## NaBiTe2 (sodium bismuth telluride) [R-3m]
HSE12 results
softest optical mode frequency at q = 0 (negative if unstable): 55.46 1/cm

## Ca3ZnO4 (calcium zinc oxide) [Cmmm]
MACE-MPA-0 (machine-learned potential) results
softest optical mode frequency at q = 0 (negative if unstable): -59.80 1/cm